compound  functional  most stable charge with Fermi level in mid gap [e]  highest stable charge [e]  lowest stable charge [e]
Ni_W–H_ad complex in free-standing monolayer 2H-WS$_{2}$  HSE  0.00  1  -1